First-principles data

compound, symmetry, case, theory, V/N [Å³ per atom]
Sn2Si2CGe3, Amm2, -1.5% uniaxial strain along [001], r2SCAN meta-GGA, 21.4
spinel CuGa2O4, Fd-3m, -, PET-OMat-S (machine-learned potential), 10.8
In₄NAs₂Sb, I4̄, -, GGA-PBEsol, 25.7
Y₆Pd₂LiAg₃, I4mm, -, r²SCAN+SOC, 23.1